Q: What does r2SCAN give for Nb$_{15}$Si$_{4}$N$_{21}$ (P$\bar{6}$m2, no. 187) (remark: the magnetic order is undecided)?
A: The abs((N_↑ − N_↓)/(N_↑ + N_↓)) at E$_{F}$ is 10 %.

Q: What does r2SCAN give for Co$_{5}$In$_{11}$ (P2/m, no. 10)?
A: The abs((N_↑ − N_↓)/(N_↑ + N_↓)) at E$_{F}$ is 73 % and the energy advantage of parallel spin alignment over the best alternative arrangement is 14 meV per magnetic atom.